Calculated properties

crystal, symmetry, system, method, result
trigonal Ga3InS4, #156, "point defect Cl_S (site 1 of 4), doped with 2.78% chlorine", BLYP+D3(BJ), calculated maximum gap around the Fermi energy 1.156 eV; calculated ε(lowest unoccupied) − ε(highest occupied) 0.000 eV
hexagonal lead bromide, #186, "freestanding sheet, 1L nanosheet", rev-vdW-DF2, EA 4.40 eV
Ru4GeSi3, R3, "Al substituting for Ge, 1 in 4", DFT-PBEsol, substitution energy E_sub -0.55 eV
rhombohedral Al2NP, #160, "point defect S_P, doped with 25% sulfur", PBE+D3(BJ), lattice constant a 3.415 angstrom; lattice constant c 17.41 angstrom; average of the 4 shortest interatomic distances from the doping site 2.311 angstrom; change in average atomic volume -1.328 %